Computed values

According to LAK on r2SCAN geometries, a Zn atom (bonded to 4 O and 1 H; to 5 O without the defect; 1.92 Å from the defect) at an O vacancy holding two H (charge +2; as one H on metal and a hydroxyl; the missing O was bonded to 2 In, 1 Ga and 1 Zn; nearest metals Zn at 2.0 Å, Ga at 2.1 Å, In at 2.6 Å, In at 2.7 Å and Ga at 3.3 Å) in low-density amorphous InGaZnO$_4$ (4.75 g/cm³) (remark: such values missed their lab check; a learned potential made the glass) has a quadrupole coupling C_Q of ⁶⁷Zn of -11.7 MHz.